DFT-r2SCAN gives PdLiNaS2 [Imm2] a magnetization M of 0.00 μ_B/atom.
r2SCAN+rVV10 gives HgZn3Se4 [Pmm2] a magnetization M of 0.00 μ_B/atom.
r2SCAN+rVV10 predicts that Cs2TeI4 [P4/mmm] has a magnetization M of 0.00 μ_B/atom.
DFT-r2SCAN gives cubic SrMoO3 [Pm-3m] a magnetization M of 0.00 μ_B/atom.